First-principles data

r2SCAN+rVV10 gives Li2CaIrCl8 in P-1 a first-neighbor distance r(Ir–Cl) of 2.31 Å, a first-neighbor distance r(Li–Cl) of 2.32 Å and a first-neighbor distance r(Ca–Cl) of 2.67 Å.